DFT results

Zn_Hf near the a-HfO2/a-InGa3Zn2O8 interface, site in the amorphous HfO2 film, 1.3 Å off interface 2, CN = 6 (O)
functional: HSE06
remark: one site in one model; a metastable level; a broken-symmetry spin state; this method missed its lab check
ε(+1/0) − E_VBM, a-InGa3Zn2O8: 0.60 eV
CTL (+1/0) depth below the a-InGa3Zn2O8 CBM: 2.26 eV
ε(+1/0) − E_VBM, a-HfO2: 0.53 eV
CTL (+1/0) depth below the a-HfO2 CBM: 5.02 eV